First-principles data

Task: estimate the DFT (r2SCAN) result for the (01-120) face of rhombohedral CdAl4As4Se [R3m] (top layer Se, then CdAl4As4, from the bulk band edges).
Answer: electron affinity (EA) 3.79 eV

Q: What does r²SCAN+U give for the (001) face of monoclinic Ca2CrSbO6 [P2_1/c] (top layer 2 O, then CrSb, from the bulk band edges)?
A: The electron affinity (EA) is 3.34 eV.

Q: What does hybrid DFT (HSE06) give for the (010) face of monoclinic C10H18N2O7 [Pc] (top layer a half layer of H, then HO (out of CHO), H (out of CH), CH, CH (out of CH2), C (out of CH3), H, O, C (out of CON), ON (out of CON), 3 H (out of CH3), H (out of CH2), C (out of CH), C (out of CHO), H, a half layer of H and H, from the bulk band edges)?
A: The electron affinity (EA) is 0.90 eV.

Q: What does hybrid DFT (HSE06) give for the (001) face of tetragonal CdZn4Se5 [I-4m2] (top layer a half layer of Zn, then Se, Zn, Se, Zn, Se and Zn, from the bulk band edges)?
A: The electron affinity (EA) is 3.86 eV.

Q: What does DFT (r2SCAN) give for the (110) face of double perovskite Ba2InNbO6 (top layer 2 O, then Ba2InNbO2, from the bulk band edges)?
A: The electron affinity (EA) is 2.26 eV.

Task: estimate the DFT (r2SCAN) result for the (010) face of monoclinic ZnGeN2 [P2_1/c] (top layer ZnGeN2, then ZnGeN2, from the bulk band edges).
Answer: electron affinity (EA) 4.04 eV

Q: What does hybrid DFT (HSE06) give for the (010) surface of La2Fe2S5 [Cmc21] (ending in FeS2 over S, from the bulk band edges)?
A: The electron affinity (EA) is 3.96 eV.

Q: What does DFT (r2SCAN) give for the (101) face of tetragonal MgRu2O6 [P4_2/mnm] (top layer O, then RuO, from the bulk band edges)?
A: The electron affinity (EA) is 6.48 eV.

Q: What does hybrid DFT (HSE06) give for the (10-12) face of trigonal NiAs2O6 [P-31m] (top layer O, then As, from the bulk band edges)?
A: The electron affinity (EA) is 4.45 eV.

Task: estimate the hybrid DFT (HSE06) result for the (10-12) face of cinnabar HgTe (top layer Te, then Hg3Te, from the bulk band edges).
Answer: electron affinity (EA) 4.22 eV
In experiments on HgTe (F-43m), the electron affinity is 5.5 eV.

Q: What does DFT (r2SCAN) give for the (130) face of orthorhombic BiCuSF2 [Cmcm] (top layer S, then Bi, from the bulk band edges)?
A: The electron affinity (EA) is 3.61 eV.

Q: What does hybrid DFT (HSE06) give for the (100) face of double perovskite Sr2ZnMoO6 [I4/m] (top layer O, then O, from the bulk band edges)?
A: The electron affinity (EA) is 3.60 eV.

Task: estimate the hybrid DFT (HSE06) result for the (010) face of orthorhombic KNaGeO3 [Pna2_1] (top layer K, then O, from the bulk band edges).
Answer: electron affinity (EA) -0.41 eV

Task: estimate the DFT (r2SCAN) result for the (110) face of orthorhombic Sm3InS6 [Pnnm] (top layer S, then In (out of In2S2) and S, from the bulk band edges) (remark: 4f levels left out).
Answer: electron affinity (EA) 4.69 eV

Task: estimate the DFT (r2SCAN) result for the (0001) surface of VFe4AlSi2 [R-3m] (ending in half a plane of Fe over Si, from the bulk band edges).
Answer: electron affinity (EA) 3.76 eV

Q: What does DFT (r2SCAN) give for the (100) face of orthorhombic Ba5ZrN4F2 [Amm2] (top layer Ba2N, then ZrN2, from the bulk band edges) (remark: The ionisation energy lies outside the usual range, so it may be wrong)?
A: The electron affinity (EA) is 0.50 eV.

Q: What does hybrid DFT (HSE06) give for the (100) surface of La2CrN4 [Pnma] (ending in La over 2 N, N, Cr and LaN, from the bulk band edges)?
A: The electron affinity (EA) is 2.15 eV.

Task: estimate the DFT (r2SCAN) result for the (001) face of usovite (Ba2CaMgAl2F14) (top layer F, then Mg, from the bulk band edges).
Answer: electron affinity (EA) 0.59 eV

Task: estimate the hybrid DFT (HSE06) result for the (001) face of orthorhombic CaMgSi [Pnma] (top layer Ca, then Si, from the bulk band edges).
Answer: electron affinity (EA) 2.20 eV

Task: estimate the hybrid DFT (HSE06) result for the (11-1) face of monoclinic C12H16CaK2N12O16 [C2/m] (top layer H, then O, from the bulk band edges).
Answer: electron affinity (EA) 1.35 eV

Task: estimate the r²SCAN+U result for the (001) surface of Sr2CoF6 [P21/c] (ending in F over Co, from the bulk band edges).
Answer: electron affinity (EA) 2.92 eV

Task: estimate the r²SCAN+rVV10 result for the (110) face of tetragonal BaAl2Te4 [P4/nbm] (top layer a half layer of Ba, then Te, from the bulk band edges).
Answer: electron affinity (EA) 2.12 eV

Task: estimate the DFT (r2SCAN) result for the (102) face of triclinic Cu4NiSi2S7 [P1] (top layer Cu2.5NiSi2 (out of Cu4NiSi2), then 7 S, from the bulk band edges).
Answer: electron affinity (EA) 4.62 eV

Task: estimate the r²SCAN+U result for the (100) face of orthorhombic Sr2Mn2O5 [Pbam] (top layer a half layer of O, then O and SrO, from the bulk band edges).
Answer: electron affinity (EA) 3.75 eV

Task: estimate the r²SCAN+rVV10 result for the (110) face of tetragonal MgCdGe2As4 [I-4] (top layer As, then MgGe, from the bulk band edges).
Answer: electron affinity (EA) 4.31 eV

Q: What does hybrid DFT (HSE06) give for the (-111) face of triclinic HfTiO4 [P-1] (top layer O, then O and O, from the bulk band edges)?
A: The electron affinity (EA) is 3.63 eV.

Q: What does hybrid DFT (HSE06) give for the (10-11) face of 4H-Ge [P6_3/mmc] (top layer Ge, then Ge and Ge, from the bulk band edges)?
A: The electron affinity (EA) is 4.00 eV.
As measured, Ge (diamond, Fd-3m) has an electron affinity of 4 eV (300 K).

Task: estimate the DFT (r2SCAN) result for the (102) surface of Cu2InAlS4 [I-4] (ending in Cu2InAlS3 over S, from the bulk band edges).
Answer: electron affinity (EA) 4.25 eV

Task: estimate the DFT (r2SCAN) result for the (010) surface of Rb2CrO4 [Pnma] (ending in O over Rb2CrO2, from the bulk band edges).
Answer: electron affinity (EA) 3.22 eV

Q: What does DFT (r2SCAN) give for the (30-1) face of monoclinic Mg2Ge2As3P [C2] (top layer Mg2Ge2As3P, then Mg2Ge2As3P, from the bulk band edges)?
A: The electron affinity (EA) is 3.87 eV.

Task: estimate the r²SCAN+rVV10 result for the (101) face of tetragonal Ag2CdSiTe4 [I-42m] (top layer a half layer of Cd, then Te, from the bulk band edges).
Answer: electron affinity (EA) 4.49 eV

Q: What does DFT (r2SCAN) give for the (20-1) face of monoclinic K2MoO3S [C2/m] (top layer K, then KOS, from the bulk band edges)?
A: The electron affinity (EA) is 1.60 eV.